DFT results

Task: estimate the GLLB-SC result for rhombohedral cesium triiodogermanate.
Answer: computed excess of the least direct gap over the band gap in GLLB-SC 0.00 eV